compound  space group  case  theory  remark  result
ordered Mg0.5Zn0.5Se  P-4m2  -  SCAN+rVV10  -  energy of formation -1.08 eV per atom
RbLiSnCl6  P312  -1.6% biaxial strain in the (0001) plane  HSE06+BSE  -  binding energy of the lowest direct exciton 1.940 eV; energy of the lowest bright exciton 3.020 eV
SrCaSe4  P2/c  -  SevenNet-0 (machine-learned potential)  without LO-TO splitting  top optical phonon 164 cm⁻¹
Zr2RhHg  P4/mmm  -  PET-OMat-S (machine-learned potential)  -  volume 19.7 Å³ per atom
Ba2TlInSb2  Cm  -  GGA-PBEsol  -  mean distance from Tl to its 3 nearest neighbours 3.080 Å; mean distance from In to its 3 nearest neighbours 3.011 Å
MnZn3Te4  P-42m  +1.6% biaxial strain in the (110) plane  r2SCAN+rVV10  -  net moment 0.00 μB per atom
PtCuPS2  Cmc21  -  HISS  -  theoretical band gap 1.25 eV
ZnTiN2  I-42d  -  GGA-PBEsol  -  elastic Debye temperature 501.4 K